First-principles data

hybrid DFT (HSE06) predicts that Cs7KCd4Pb4 in P1, #1 (far pair) has a shortest K···K pair distance d_min of 5.985 Å.